DFT results

## Er2AlSi2 (Immm)
r2SCAN results
imaginary part of the interband dielectric function at 3 eV: 16
imaginary part of the interband dielectric function at 5 eV: 9.8